First-principles data

We ran ωB97M-V//ωB97X-D3(BJ) on the polar dissociation of an isolated CHF=CF molecule to C2HF⁺ and F⁻ by electron impact (parent molecule: 1,2-difluorovinyl radical) (remark: not checked against measurements) and found that its thermochemical threshold energy at 0 K is 10.01 eV.
We ran PBE0-D3(BJ)//ωB97X-D3(BJ) on the electron-induced heterolysis Ti(SH)2 → Ti(SH)⁺ + SH⁻ in the gas phase (remark: not checked against measurements) and found that its thermochemical threshold energy at 0 K is 8.21 eV.
When the gas-phase dissociative ionization e⁻ + CoF2(OH) → CoF2⁺ + OH + 2 e⁻ is calculated with ωB97M-V//ωB97X-D3(BJ) (remark: not checked against measurements), the thermochemical threshold energy at 0 K is 13.26 eV.
We ran CCSD(T)//ωB97X-D3(BJ) on the electron-induced heterolytic cleavage RuF3Cl → RuF3⁺ + Cl⁻ in the gas phase (remark: not checked against measurements; some of this molecule's thresholds have a large triples correction; a ground state's spin is unsure) and found that its thermochemical threshold energy at 0 K is 9.57 eV.
We ran PBE0-D3(BJ)//ωB97X-D3(BJ) on the gas-phase dissociative electron attachment e⁻ + NiCpH → NiH + Cp⁻ (remark: not checked against measurements) and found that its thermochemical threshold energy at 0 K is 1.09 eV.
We ran B2GP-PLYP-D3(BJ)//ωB97X-D3(BJ) on the gas-phase ion-pair formation e⁻ + AsHF → AsH⁺ + F⁻ + e⁻ (remark: not checked against measurements) and found that its thermochemical threshold energy at 0 K is 10.32 eV.
We ran r2SCAN-D4//ωB97X-D3(BJ) on the gas-phase electron-impact dissociative ionization e + SiBrI3 → SiI3⁺ + Br + 2e (remark: not checked against measurements) and found that its thermochemical threshold energy at 0 K is 10.76 eV.
When the gas-phase dissociative electron attachment e⁻ + MeCH=NH → CH3CNH⁻ + H (parent molecule: ethanimine) is calculated with CCSD(T)//ωB97X-D3(BJ) (remark: not checked against measurements), the thermochemical threshold energy at 0 K is 3.56 eV.